Calculated properties

We ran BLYP on Ti substituting for Sb in a sheet of BiSbTe3 (1 in 4) and found that its net spin magnetic moment per cell is 1 Bohr magnetons and its largest atomic spin magnetic moment is 0.907 Bohr magnetons.

When Sb$_{\mathrm{Te}}$ (site 4 of 4) in a sheet of Ga$_3$Te$_2$Se (1 out of 12) is calculated with DFT (LDA) (remark: doubtful), the net spin magnetic moment per cell is 0.441 Bohr magnetons and the largest atomic spin magnetic moment is 0.136 Bohr magnetons.

We ran PBE+D3 on Ga$_{\mathrm{Si}}$ in a sheet of SiS$_2$ (1 out of 8) and found that its net spin magnetic moment per cell is 0.999 Bohr magnetons and its largest atomic spin magnetic moment is 0.129 Bohr magnetons.

We ran rSCAN on Cl substituting for O (site 4 of 4) in HfSnSi2O8 (Cmm2) (1 in 16) and found that its net spin magnetic moment per cell is 0.943 Bohr magnetons and its largest atomic spin magnetic moment is 0.391 Bohr magnetons.

We ran LDA+U on Zn$_{\mathrm{Cu}}$ in 3R delafossite YCuO$_2$ (1 out of 7) (remark: doubtful) and found that its net spin magnetic moment per cell is 0.477 Bohr magnetons and its largest atomic spin magnetic moment is 0.128 Bohr magnetons.

We ran DFT-PBEsol on Al$_{\mathrm{As}}^{0}$ in Al$_2$PAs (R3m) (+1.2% biaxial strain in the (0001) plane (cubic {111}), 28-atom supercell) and found that its net spin magnetic moment per cell is 2 Bohr magnetons and its largest atomic spin magnetic moment is 0.210 Bohr magnetons.

When V$_{\mathrm{Sc}}^{0}$ in ScBiAl$_2$O$_6$ (R3) (40 atoms per supercell) is calculated with LAK, the net spin magnetic moment per cell is 2.998 Bohr magnetons and the largest atomic spin magnetic moment is 0.246 Bohr magnetons.

We ran DFT-PBEsol on N substituting for C (site 3 of 3) in 6H-SiC (P63mc) (4.17% N) (remark: doubtful) and found that its net spin magnetic moment per cell is 0.304 Bohr magnetons and its largest atomic spin magnetic moment is 0.016 Bohr magnetons.

We ran PBE+D3(BJ) on Hg$_{\mathrm{Ga}}$ in In$_3$GaSe$_3$S (P3m1) (1 out of 4) (remark: doubtful: the moment doesn't fit the electron count, so bands are partly filled on this k-mesh) and found that its net spin magnetic moment per cell is 0.556 Bohr magnetons and its largest atomic spin magnetic moment is 0.033 Bohr magnetons.

When Ti$_{\mathrm{i}}^{0}$ in Hf$_3$TiS$_8$ (P2/m) (24 atoms per supercell) is calculated with DFT (LDA) (remark: doubtful), the net spin magnetic moment per cell is 0.249 Bohr magnetons and the largest atomic spin magnetic moment is 0.078 Bohr magnetons.

When Er$_{\mathrm{Hf}}$ in TiHfO$_4$ (F$\bar{4}$3m) (1 out of 4) is calculated with r2SCAN+D3(BJ)-ATM (remark: doubtful), the net spin magnetic moment per cell is 2.292 Bohr magnetons and the largest atomic spin magnetic moment is 3.042 Bohr magnetons.

We ran DFT (r2SCAN) on V$_{\mathrm{Cd}}^{0}$ (site 1 of 2) in Cd$_2$Zn$_2$S$_3$Se (P3m1) (32 atoms per supercell) (remark: doubtful: the moment doesn't fit the electron count, so bands are partly filled on this k-mesh) and found that its net spin magnetic moment per cell is 1.556 Bohr magnetons and its largest atomic spin magnetic moment is 0.233 Bohr magnetons.